{"compound": "La2Mg2Pd9Al6", "space_group": "R-3m, rhombohedral", "method": "PBE", "decomposition energy (negative if stable) [meV atom⁻¹]": 37}
{"compound": "Pb2Bi4Sb2Te11", "space_group": "R-3m, rhombohedral", "method": "r2SCAN", "decomposition energy (negative if stable) [meV atom⁻¹]": 6}
{"compound": "Y2AgAu4In", "space_group": "R-3m, rhombohedral", "method": "r2SCAN", "decomposition energy (negative if stable) [meV atom⁻¹]": 30, "total DOS at the Fermi energy [per eV per atom]": 0.45}
{"compound": "CdClF", "space_group": "Imma, orthorhombic", "method": "r2SCAN", "decomposition energy (negative if stable) [meV atom⁻¹]": 46}
{"compound": "MnOF", "space_group": "P41212, tetragonal", "method": "r²SCAN+U", "decomposition energy (negative if stable) [meV atom⁻¹]": 17}
{"compound": "Lu2BeO4", "space_group": "P21/m, monoclinic", "method": "r2SCAN", "decomposition energy (negative if stable) [meV atom⁻¹]": 56}
{"compound": "BaSrLaI7", "space_group": "C2/m", "method": "r²SCAN+rVV10", "decomposition energy (negative if stable) [meV atom⁻¹]": 86}
{"compound": "Y3MnNi8", "space_group": "R-3m, rhombohedral", "method": "r2SCAN", "decomposition energy (negative if stable) [meV atom⁻¹]": 44, "total DOS at the Fermi energy [per eV per atom]": 0.84}
{"compound": "Na2ThN2", "space_group": "P-3m1, trigonal", "method": "r2SCAN", "decomposition energy (negative if stable) [meV atom⁻¹]": 15}
{"compound": "LaThTe2Cl3", "space_group": "Cmcm, orthorhombic", "method": "r²SCAN+rVV10", "decomposition energy (negative if stable) [meV atom⁻¹]": 21}
{"compound": "ZrCoAl5", "space_group": "P4/mmm", "method": "r2SCAN", "decomposition energy (negative if stable) [meV atom⁻¹]": -6, "total DOS at the Fermi energy [per eV per atom]": 0.29}
{"compound": "Mn2CoH5Se", "space_group": "I4mm, tetragonal", "method": "r²SCAN+rVV10", "decomposition energy (negative if stable) [meV atom⁻¹]": 23}
{"compound": "TaI2Cl2", "space_group": "Immm", "method": "r²SCAN+rVV10", "decomposition energy (negative if stable) [meV atom⁻¹]": -21}
{"compound": "NiMnSbO6", "space_group": "P42nm", "method": "r2SCAN", "decomposition energy (negative if stable) [meV atom⁻¹]": 48, "total DOS at the Fermi energy [per eV per atom]": 0.09}
{"compound": "Th4Si3Cl2", "space_group": "P-3m1, trigonal", "method": "r²SCAN+rVV10", "decomposition energy (negative if stable) [meV atom⁻¹]": 27, "total DOS at the Fermi energy [per eV per atom]": 0.55}
{"compound": "NH4Cl", "space_group": "P4/nmm", "method": "PBE", "decomposition energy (negative if stable) [meV atom⁻¹]": -222}
{"compound": "Pd2In", "space_group": "I4/mmm, tetragonal", "method": "r2SCAN", "decomposition energy (negative if stable) [meV atom⁻¹]": 68, "total DOS at the Fermi energy [per eV per atom]": 0.37}
{"compound": "ZnAl3ZrN5", "space_group": "R3m", "method": "r2SCAN", "decomposition energy (negative if stable) [meV atom⁻¹]": 28}
{"compound": "RbNaLi4Sb2", "space_group": "R-3m, rhombohedral", "method": "r2SCAN", "decomposition energy (negative if stable) [meV atom⁻¹]": 22}
{"compound": "Ni7Be3Zn2", "space_group": "P4/mmm", "method": "r2SCAN", "decomposition energy (negative if stable) [meV atom⁻¹]": 22, "total DOS at the Fermi energy [per eV per atom]": 0.48}
{"compound": "KTiMnH7", "space_group": "C2/m, monoclinic", "method": "PBE", "decomposition energy (negative if stable) [meV atom⁻¹]": 14}
{"compound": "RaTiO3", "space_group": "Cmcm, orthorhombic", "method": "r²SCANh", "decomposition energy (negative if stable) [meV atom⁻¹]": 22}
{"compound": "Ti3Fe2Al3", "space_group": "P4/mmm, tetragonal", "method": "PBE", "decomposition energy (negative if stable) [meV atom⁻¹]": 23}
{"compound": "Mg2As2O5", "space_group": "C2/c, monoclinic", "method": "PBE", "decomposition energy (negative if stable) [meV atom⁻¹]": 27}